With r²SCAN on HSE06 geometries, we obtain for a defect pair of a Be substitutional on Ga and a Fe substitutional on Ga (Be_Ga–Fe_Ga) in hexagonal gallium mononitride (charge -1, spin 5/2, about C1 symmetry, nucleus: Ga with 4 N at 1.95 Å, 3.17 Å from the atom with the most spin) a ⁶⁹Ga quadrupole coupling constant of 2.65 MHz and a local spin population from Voronoi analysis of 0.010 electrons.

With DD-PBE0 on HSE06 geometries, we obtain for Sr on Ga's site in β-Ga2O3 (C2/m) (charge +1, spin 1, on the Ga site with 6 O at a mean 2.00 Å, about Cs symmetry, nucleus: Ga with 6 O at 1.92 to 2.07 Å, 3.24 Å from the atom with the most spin, mean of 2 alike) (remark: a lower, rearranged state exists) a ⁶⁹Ga quadrupole coupling constant of 9.66 MHz and a local spin population from Voronoi analysis of -0.003 electrons.